monoclinic InGaSc3AlN6 in Cm, monoclinic was studied in PET-OMat-S (machine-learned potential) (remark: doubtful: the cell and its end members may not have kept one structure), where its enthalpy of mixing ΔH_mix from the Cm end members InGaAl4N6 and InGaSc4N6 equals 55.72 meV per atom. monoclinic InGaScAl3N6 in Cm, monoclinic was studied in LAK (remark: doubtful: it includes the strain energy of another functional's geometry), where its enthalpy of mixing ΔH_mix from the Cm end members InGaAl4N6 and InGaSc4N6 equals 14.88 meV per atom.